Formula  Space group  System  Method  Remark  Result  experimental value
monoclinic Ir₄Mg₄AlB  C2/m  -  PBEsol  -  cell volume per atom 15.6 A^3/atom  -
tetragonal Hf₂Si₂SeS  P4mm  with the lattice vectors of Hf₂Ge₂SeS  r²SCAN  -  average distance from each atom to its closest neighbor 2.699 angstrom; ⟨dNN⟩ (Si site, 8-fold coordination) 2.697 angstrom  -
Cd4SSe3  Pm  -  PET-OMat-S (machine-learned potential)  -  lowest q = 0 optical phonon frequency ν_opt (minus sign if imaginary) 35.33 cm^-1  -
trigonal In₂AlAsSb₂  P3m1  biaxial ε∥ = -1%, (0001) plane  r²SCAN  -  a 4.393 angstrom; length of lattice vector c 21.90 angstrom; density 5.217 g/cm³; average distance from each atom to its closest neighbor 2.659 angstrom; minimum distance from In to its nearest neighbors 2.647 angstrom; longest In–X distance (X = first-shell neighbor) 2.833 angstrom  -
tetragonal LaYMo₂B₂N₂  P4mm  -  PET-OMat-S (machine-learned potential)  -  ΔHf -0.87 eV/atom  -
tetragonal Ta₄W₃  I4/mmm  -  r²SCAN  -  bulk modulus K 248 GPa  -
trigonal In₆N₃PAs₂  P31m  external pressure of 2 GPa  r²SCAN  -  a 6.655 angstrom; length of lattice vector c 6.454 angstrom; density 6.117 g/cm³; average distance from each atom to its closest neighbor 2.275 angstrom; minimum distance from N to its nearest neighbors 2.158 angstrom; longest N–X distance (X = first-shell neighbor) 2.289 angstrom  -
rhombohedral cadmium(II) sulfide  R3m  biaxial ε∥ = +0.75%, (0001) plane  PBEsol  -  calculated energy band gap 1.07 eV  unstrained CdS (P63mc): band gap 2.41 eV
rhombohedral Ag₂TeCl₆  R3̄  -  r²SCAN  doubtful: it includes the strain energy of another functional's geometry  ΔHf -0.67 eV/atom  -
tetragonal Na₃BiSe₄  I4̄2m  -  r²SCAN  doubtful  static dielectric constant 7.0  -
monoclinic Au₄Zr₂Se₃S₃  Cm  -  r²SCAN  -  electron effective mass 0.71 m_e  -
tetragonal RbKCaH₄  I4mm  -  SevenNet-l3i5 (machine-learned potential)  -  ΔHf -0.32 eV/atom  -
Cu2AuZn3  P4/mmm  on the lattice of Pt2AuZn3  HSE06  -  calculated energy band gap 0.00 eV  -
Fr2LuAgBr6  Fm-3m  -1.5% uniaxial strain along [110]  PBEsol  -  cell volume per atom 33.5 A^3/atom  -
trigonal CoIr₂Si₆  P3̄m1  -  LDA  doubtful: it includes the strain energy of another functional's geometry  ΔHf -0.54 eV/atom  -
hexagonal RbGaPH  P6₃mc  -  PBEsol  -  lowest q = 0 optical phonon frequency ν_opt (minus sign if imaginary) 59.18 cm^-1; average high-frequency dielectric constant 6.600; direction-averaged n(0) 2.569; extraordinary minus ordinary refractive index -0.532  -
monoclinic CaThBr₆  C2/m  -  r²SCAN+D3(BJ)  -  calculated lowest direct band-gap energy E_dir 4.219 eV  -
Cs2AgBiBr6  Fm-3m  +1% biaxial strain in the (001) plane  HSE06  -  density 4.696 g/cm³; average distance from each atom to its closest neighbor 3.078 angstrom; minimum distance from Ag to its nearest neighbors 2.804 angstrom; longest Ag–X distance (X = first-shell neighbor) 2.902 angstrom; out-of-plane strain normal to (001) -0.883 %  -
trigonal Ta₂WMoP₄  P3m1  -  r²SCAN  -  ΔHf -0.73 eV/atom  -
cubic beryllia  Pm3̄n  -  PBE0  -  calculated energy band gap 7.82 eV  BeO (P63mc): band gap 10.6 eV
Zr2Ti2PbSb  I4mm  -  HSE06  -  density of states within about 0.2 eV of the Fermi energy 0.607 states/eV per atom; polycrystalline shear modulus in the Voigt-Reuss-Hill approximation 57.76 GPa; Young's modulus (Voigt–Reuss–Hill average) 149.4 GPa; elastic stiffness c11 162.5 GPa; elastic stiffness c12 101.6 GPa; elastic stiffness c13 88.90 GPa  -
rhombohedral Ga₂Al₅P₄Sb₃  R3m  -  PBEsol  -  bulk modulus K 67 GPa  -
monoclinic Ta₂SiGe  P2/m  -  r²SCAN  -  density 11.90 g/cm³; average distance from each atom to its closest neighbor 2.594 angstrom; a 2.975 angstrom; b-axis length 3.785 angstrom; length of lattice vector c 5.888 angstrom; cell angle beta (conventional cell) 103.1 deg  -
orthorhombic SrHN  Pnma  -  PBEsol  -  cell volume per atom 13.5 A^3/atom  -
Cd2Hg2ZnTe5  R3m  -  PBEsol  -  lowest q = 0 optical phonon frequency ν_opt (minus sign if imaginary) 18.32 cm^-1; κl,avg (300 K) 1.719 W/(m·K); κL (⊥ c, 300 K) 2.013 W/(m·K); isotropic average of the lattice thermal conductivity tensor at room temperature in the absence of isotopic disorder 1.731 W/(m·K)  -
MgCd3Hg2Se6  P3m1  -  PBEsol  -  cell volume per atom 28.1 A^3/atom  -
hexagonal Sc₃IrRh₂Ga₃  P6̄2m  -  PBEsol  -  cell volume per atom 16.2 A^3/atom  -
orthorhombic Al₅N₃O₃  Pmm2  -  r²SCAN  doubtful  electron effective mass 0.53 m_e  -
orthorhombic Ba₂SrMgS₄  Cmmm  -  evGW0@r²SCAN  -  calculated lowest direct band-gap energy E_dir 3.803 eV  -
rhombohedral CaNbP₂  R3̄m  -  r²SCAN  -  ab-plane ρ × λ 10.97 10⁻¹⁶ Ω m²; ρλ figure of merit for c-axis transport 31.28 10⁻¹⁶ Ω m²  -
Na2HgCl4  Cmmm  -  PBEsol  -  cell volume per atom 25.2 A^3/atom  -
tetragonal Fr₂MoOI₅  I4mm  -  r²SCAN  not the ground state  cell volume per atom 44.3 A^3/atom  -